Simulation summary

| Crystal | Space group | System | Method | Result |
|---|---|---|---|---|
| PdSn2 | Fm-3m | - | PBEsol+DMFT | long-time d-shell moment in the paramagnet (maximum over sites) 0.009 μB; largest instantaneous d-shell magnetic moment 0.710 μB; mass enhancement factor 1.006 |
| B20 GeRu | - | -3% uniaxial strain along [001] | r²SCAN | V/N 14.2 Å³ per atom |